{"compound": "orthorhombic MnCaBaS3", "space_group": "Cmcm", "method": "HSE06", "calculated smallest direct band-gap energy Eg,dir [eV]": 2.80}
{"compound": "monoclinic Nb6O13", "space_group": "C2/m", "method": "r2SCAN", "average interband ε₂ between 800 and 2500 nm": 7.8}
{"compound": "rhombohedral InZn16Y2", "space_group": "R3m", "method": "r2SCAN", "Re(ε) at 633 nm": 2.3, "imaginary dielectric function ε2(633 nm)": 34}
{"compound": "tetragonal Ir3Ti2Zr", "space_group": "P4/mmm", "method": "r2SCAN", "elastic constant C11 [GPa]": 333, "elastic constant C12 [GPa]": 149, "elastic constant C13 [GPa]": 177, "elastic constant C33 [GPa]": 368, "elastic constant C44 [GPa]": 87.0, "elastic constant C66 [GPa]": 80.5}
{"compound": "cubic VNb3Ba4O12", "space_group": "Im-3m", "method": "r2SCAN+U", "oxygen 2p occupation number per atom": 5.0, "occupied O 2p band center relative to the Fermi level [eV]": -5.23}
{"compound": "orthorhombic Al4Cu2Y", "space_group": "Pnma", "method": "r2SCAN", "imaginary part of the dielectric constant due to interband transitions at 3 eV": 24, "imaginary part of the dielectric constant due to interband transitions at 5 eV": 6.1}
{"compound": "V4AlSn", "space_group": "Cmmm", "method": "r2SCAN", "tin 5p occupation number per atom": 3.0, "occupied Sn 5p band center relative to the Fermi level [eV]": -3.45}
{"compound": "monoclinic P2N6H10S", "space_group": "P2_1/c", "method": "r2SCAN+rVV10", "sulfur 3p occupation number per atom": 4.7, "band center ε_3p − E_VBM of occupied S states [eV]": -1.18}
{"compound": "orthorhombic Ir3Mo", "space_group": "Pmmn", "method": "r2SCAN", "molybdenum 4d occupation number per atom": 5.2, "occupied Mo 4d band center relative to the Fermi level [eV]": -3.67, "iridium 5d occupation number per atom": 7.8, "occupied Ir 5d band center relative to the Fermi level [eV]": -4.03}
{"compound": "tetragonal Ga3Zn4PdCa2", "space_group": "P-4m2", "method": "r2SCAN", "bulk modulus [GPa]": 70}
{"compound": "orthorhombic EuNH11B2", "space_group": "Pnma", "method": "r2SCAN", "Eu magnetic moment [μB]": 6.74}
{"compound": "orthorhombic Mn4MgO8", "space_group": "Imm2", "method": "r2SCAN+U", "magnetic moment [μ_B/atom]": 0.5}
{"compound": "AgPuO(PO4)", "space_group": "C2/c", "method": "r2SCAN+U", "Pu magnetic moment [μB]": 3.51}
{"compound": "tetragonal BiSr2H", "space_group": "P4/nmm", "method": "r2SCAN+rVV10", "density of states effective mass for electrons [m_e]": 0.81, "Nc at 300 K [per cm³]": 1.8e+19, "CB1–CB2 separation [eV]": 0.00, "effective mass (holes) [m_e]": 0.65, "m*_DOS,h [m_e]": 2.3, "hole effective density of states (Nv) at 300 K [per cm³]": 8.8e+19}
{"compound": "monoclinic VGaF4", "space_group": "C2/c", "method": "r2SCAN+U", "me* (10° from [100]) [m_e]": 11, "b-axis electron effective mass [m_e]": 28, "electron effective mass at 10° from c* [m_e]": 32}
{"compound": "trigonal WHfCaO6", "space_group": "P-31c", "method": "r2SCAN shifted to the HSE06 gap", "long-wavelength index of refraction": 2.03, "ε_inf": 4.14, "optical constant n at 589 nm": 2.08, "double refraction at long wavelengths": 0.130, "optical birefringence at 589 nm": 0.141, "Abbe value": 28}
{"compound": "ZnInGaSe2S2", "space_group": "P1", "method": "r2SCAN", "E_above_hull [meV atom⁻¹]": 18, "cohesive energy [eV atom⁻¹]": 3.33, "density [g/cm³]": 4.58}
{"compound": "orthorhombic CuYSrSe2S", "space_group": "Cmcm", "method": "r2SCAN", "elastic constant C11 [GPa]": 124, "elastic constant C12 [GPa]": 35.2, "elastic constant C13 [GPa]": 26.7, "elastic constant C22 [GPa]": 88.8, "elastic constant C23 [GPa]": 36.0, "elastic constant C33 [GPa]": 114}
{"compound": "monoclinic Sn3Ga2Sr2", "space_group": "C2/m", "method": "r2SCAN", "Vzz at the Sr nucleus [×10²¹ V/m²]": 2.55, "asymmetry parameter η of the Sr EFG tensor": 0.71, "magnitude of the Sr quadrupole coupling constant [MHz]": 18.8, "highest nuclear quadrupole resonance frequency of strontium [MHz]": 3.00, "Vzz at the Ga nucleus [×10²¹ V/m²]": 4.51, "asymmetry parameter η of the Ga EFG tensor": 0.06}
{"compound": "Y3MgC3", "space_group": "Pmma", "method": "r2SCAN+rVV10", "bare intraband plasma frequency ħω_p [eV]": 2.56, "minimum unscreened ħω_p over polarizations [eV]": 1.88, "lowest plasmon energy [eV]": 13.84, "solar-weighted absorptance of an optically thick sample [%]": 55, "visible light transmittance of a 10 nm film [%]": 50, "energy width ΔE of the hyperbolic window [eV]": 0.00}
{"compound": "C10H6OS2", "space_group": "P212121", "method": "r2SCAN + spin-orbit coupling", "valence-band spin-splitting energy [meV]": 0.00, "conduction-band spin splitting [meV]": 1}
{"compound": "rhombohedral CoZnLa2O6", "space_group": "R-3", "method": "r2SCAN+U", "average Bader volume per La atom [Å^3]": 17.2, "average Bader volume per Zn atom [Å^3]": 7.8, "average Bader volume per Co atom [Å^3]": 6.5, "average Bader volume per O atom [Å^3]": 11.2}
{"compound": "monoclinic NbBa2Li3N4", "space_group": "C2/c", "method": "HSE06", "calculated band-gap energy [eV]": 3.4}
{"compound": "rhombohedral Nb4Ta2Ba7O21", "space_group": "R-3m", "method": "r2SCAN", "E_f [eV atom⁻¹]": -3.2}